First-principles data

According to r2SCAN ΔSCF on r2SCAN+rVV10 geometries, a surface Ge atom (bonded to 4 Ge, and to Hf of the adsorbate; 1.7 Å below the adsorbate-free surface's top heavy atom) beside the adsorbed product of the step Hf(NMe2)4 → Hf(NMe2)3* + NMe2* on bare Ge(100), with buckled dimers (p(2×2)) (coverage 0.78 per nm²) (remark: its lab check passed, but had no case like this; a 3p hole stands in for the 3d one; the product may have lower forms) has an EB(Ge 3d5/2) (adsorbate-free surface E_vac = 0, calibrated to one experimental line) of 33.73 eV, a Ge 3d5/2 relative binding energy (substrate line set to zero) of -0.07 eV, a Ge 3d5/2 initial-state shift vs. the substrate line of -0.04 eV and a final-state component of the Ge 3d5/2 CLS (referenced to the substrate line) of -0.03 eV.